## CH2CNCH(a) → CHCNCH(a) + H(a) on the Ir(111) facet
optB88-vdW//rev-vdW-DF2 results
remark: not checked against measurements
reaction energy (each species adsorbed separately): -0.17 eV

## bare Si0.5Ge0.5(100), with buckled dimers (p(2×2)), surface Ge atom (bonded to Si and 2 Ge; level with the surface's top heavy atom)
HSE06 ΔSCF on r2SCAN+rVV10 geometries results
remark: one random arrangement of the alloy; a 3p hole stands in for the 3d one
core-level Ge 3d5/2 binding energy (from the vacuum level, calibrated to one measured line): 33.47 eV
core-level Ge 3d5/2 binding-energy shift (relative to the substrate's own line): -0.47 eV

## perfect crystal of CsCl-type IrAl, pulled normal to (111) at 0 K with the lateral lattice held and no shear, in its smallest cell, which allows no slip
PBEsol results
remark: not checked against measurements
ideal tensile strength (the highest normal stress): 35.7 GPa

## wurtzite ZnO with Mg on 50% of the cation sites, with the dopants filling adjacent basal planes in turn, stress-free, Zn24Mg24O48 cell, uniform polarization reversal through the layered hexagonal structure
r²SCAN results
remark: the same calculation in r2SCAN+rVV10 missed its lab check; real films switch at far lower fields
intrinsic coercive field from the path's steepest slope (forward): 10.9 MV/cm
intrinsic coercive field from the path's steepest slope (backward): 10.9 MV/cm

## the gas-phase reaction La(vinyl)3 → LaH(vinyl)2 + C2H2
transition-state theory on CCSD(T)//PBE0-D3(BJ) results
remark: not checked against measurements; the saddle lies below the separated products
log10 of the high-pressure rate constant in s⁻¹ (200 °C): -4.0
log10 of the high-pressure rate constant in s⁻¹ (300 °C): -0.7
log10 of the high-pressure rate constant in s⁻¹ (400 °C): 1.5

## MgO (magnesia), Cl_{O}, +1 charge state, excluding phonon scattering by free carriers
r2SCAN + T-matrix and Boltzmann transport results
remark: this method missed its lab check on dopants that give free carriers; the defect's scattering is probably a little low
threshold defect concentration (lowering the lattice thermal conductivity at 300 K by 10%): 4e+19 cm⁻³
threshold defect concentration (lowering the lattice thermal conductivity at 300 K by 50%): 8.5e+20 cm⁻³

## cubic Sc2O3 (Ia-3)
rev-vdW-DF2 results
remark: not checked against measurements
harmonic free energy of formation at 200 °C (from solid Sc and O2 gas at 1 bar): -3.447 eV/atom
harmonic free energy of formation at 300 °C (from solid Sc and O2 gas at 1 bar): -3.388 eV/atom
harmonic free energy of formation at 400 °C (from solid Sc and O2 gas at 1 bar): -3.330 eV/atom

## a-SiO2 with a surface OH coverage of 4.1 per nm², reaction Hhfac → hfac* + H* (by O-H scission, opening one of the surface's Si-O bonds; Hhfac = hexafluoroacetylacetone (enol)), 1.45 nm² surface unit cell, gas-phase pressure of 10 Pa
transition-state theory on rev-vdW-DF2//r2SCAN+rVV10 results
remark: this method missed its lab check on sticking probabilities; one patch of a glass that a learned potential made; the product can fall back, so it assumes a further step that takes 1 s; the slab has a lower form; with estimated vibrations
log10 of the net rate per site in s⁻¹, ignoring competing reactions (150 °C): -16.6
log10 of the net rate per site in s⁻¹, ignoring competing reactions (250 °C): -16.6
log10 of the net rate per site in s⁻¹, ignoring competing reactions (350 °C): -16.6
log10 of the net rate per site in s⁻¹, ignoring competing reactions (450 °C): -16.6

## TaP (I41md), free-standing 0.78 nm diameter [100] nanowire, 10 atoms per repeat, as Ta5P5
PBEsol + non-self-consistent spin-orbit coupling on rescaled r2SCAN geometries results
density of states at the Fermi level: 0.300 states/(eV atom)

## Dy2O3 (Ia-3), Al on Dy's site, on the 8a site with 6 O neighbours at a mean 2.28 Å
r2SCAN with HSE06 band edges + a polaron self-interaction correction results
remark: the host's gap may be too narrow; the carriers probably lie mostly on the host's atoms; 4f levels left out
transition level above valence band (+1/0): 1.05 eV
transition level below conduction band (+1/0): 4.41 eV

## H-covered GaN(0001), with one Mg atom in the nearest like top site that isn't bonded to the site, reaction H* + H* → H2(g) (recombinative desorption) at two neighbouring top atoms (Ga-H and Ga-H), H on 3 of every 4 surface atoms, 1.05 nm² slab cell
r2SCAN+rVV10 results
remark: other bonds change too; the surface rearranged as it relaxed
zero-point correction to the reaction energy (to the separated products): -0.12 eV

## amorphous In-Ga-O with In:Ga = 3:1, Ga atom (neighbours O at 1.79, 1.84, 1.85 and 1.91 Å; nearest metal In at 2.98 Å), sample 2, generated by quenching, no defect introduced
r2SCAN ΔSCF results
remark: not checked against measurements; a learned potential made the glass
core-level Ga 2p binding-energy shift (relative to its element's mean in the defect-free film): -0.19 eV

## an isolated pair of neutral Rb and Cd atoms, lowest electronic state found, head-on collision, by centre-of-mass energy
scalar-relativistic Hartree-Fock results
remark: not checked against measurements
distance of closest approach (at 1000 eV): 0.679 Å
distance of closest approach (at 3000 eV): 0.4775 Å

## single gas-phase pair of neutral Zn and Sn atoms, lowest-energy state found, zero impact parameter, as a function of c.m. collision energy
scalar-relativistic ωB97M-V results
remark: not checked against measurements
distance of closest approach (at 1000 eV): 0.631 Å
distance of closest approach (at 3000 eV): 0.4554 Å

## HfZrO4 (hafnium zirconate) (Pc, #7), Mg_{Hf}, N↑ − N↓ equivalent to 0 μB at q = 0 and 1 μB at q = -1
HSE06 results
remark: the same atoms are lower as another defect; one charge is never the lowest (negative U); from an extrapolated curve; such values missed their lab check
relaxation energy (charge 0, from the geometry of charge -1): 3.05 eV
relaxation energy (charge -1, from the geometry of charge 0): 4.32 eV

## Pt(MeCp)Me3 adsorbed on Ru(0001), with a full layer of H in fcc hollows, coverage 0.99 per nm², intact
vdW-DF2 results
remark: not checked against measurements
adsorption energy (negative if bound): -0.55 eV